formula; space group; case; method; average DOS within approximately ±0.2 eV of the Fermi level [states/eV per atom]
ZrCd2; Fddd; -; hybrid DFT (HSE06); 0.635
ordered Ta0.5Nb0.5Al2; F-43m; in the unit cell of ZrNbAl4; SCAN; 0.682
Y5SbBi4; Immm; -; DFT (LDA); 0.154
Al2NiRuTi2; P-6m2; -; hybrid DFT (HSE06); 0.469